Compound & System & Theory & Remark & Binding energy of occupied level 26 (counted from the highest, with levels of like energy grouped) [eV] \\
\hline
gaseous Ga(CH2Ph)Cl2 & name: (benzyl)dichlorogallium & G0W0@ωB97X-D3(BJ)//ωB97X-D3(BJ) & not checked against measurements & 27.4 \\